{"compound": "gaseous PCl2(NiPr2)⁺", "system": "doublet, cation of: dichloro(diisopropylamino)phosphine", "method": "ωB97X-D3(BJ)", "remark": "the ion is at best metastable", "maximum Hirshfeld spin population on a single Cl atom": 0.12, "Hirshfeld spin population on the diisopropylamido ligand": 0.41}